Simulation summary

r2SCAN+rVV10 run on La5Ge3 in P63/mcm finished: transport spin polarization (negative if minority spins dominate) = 0.0 %, rms Fermi velocity = 2.34 10⁵ m/s, minimum plasma energy ħω_p over all directions = 1.64 eV, ρλ figure of merit = 40.8 10⁻¹⁶ Ω m², best-axis ρλ product = 31.5 10⁻¹⁶ Ω m², resistivity times electron mean free path along the axis where the product is largest = 47.7 10⁻¹⁶ Ω m²
r2SCAN run on antiperovskite La3AlN in Pm-3m finished: transport spin polarization (negative if minority spins dominate) = 0.0 %, minimum plasma energy ħω_p over all directions = 3.29 eV, max. eigenvalue of the ω_p tensor = 3.29 eV, ρλ figure of merit = 22.4 10⁻¹⁶ Ω m², best-axis ρλ product = 22.4 10⁻¹⁶ Ω m², resistivity times electron mean free path along the axis where the product is largest = 22.4 10⁻¹⁶ Ω m²
r2SCAN run on Sr3Ge2N2 in P21/m finished: transport spin polarization (negative if minority spins dominate) = 0.0 %, minimum plasma energy ħω_p over all directions = 0.49 eV, max. eigenvalue of the ω_p tensor = 3.89 eV, ρλ figure of merit = 50.9 10⁻¹⁶ Ω m², best-axis ρλ product = 17.7 10⁻¹⁶ Ω m², v_F = 5.44 10⁵ m/s
r2SCAN+rVV10 run on L10 TiGa in P4/mmm finished: transport spin polarization (negative if minority spins dominate) = 0.0 %, rms Fermi velocity = 5.00 10⁵ m/s, minimum plasma energy ħω_p over all directions = 4.48 eV, ρλ figure of merit = 9.9 10⁻¹⁶ Ω m², best-axis ρλ product = 8.9 10⁻¹⁶ Ω m², resistivity times electron mean free path along the axis where the product is largest = 12.6 10⁻¹⁶ Ω m²